Calculated properties

compound, symmetry, method, Bader volume averaged over Y sites [Å³], Bader volume averaged over Ag sites [Å³], Bader volume averaged over Zn sites [Å³]
YAg2Zn4, I4/mmm, r2SCAN, 16.4, 18.7, 16.5